Simulation summary

MACE-MPA-0+D3(BJ) (machine-learned potential) gives ordered Al0.25In1.75O3 [P1, no. 1] a shear modulus (Hill average) of 71.92 GPa, a Young's modulus (Hill average) of 188.8 GPa, a highest zone-centre vibration of the computed cell of 616.8 cm⁻¹, an energy of mixing from In2O3 and Al2O3 in the Pbcn structure of 28.54 meV/atom, a Poisson's ratio (Hill average) of 0.313 and a longitudinal speed of sound in a polycrystal of 6.101 km/s.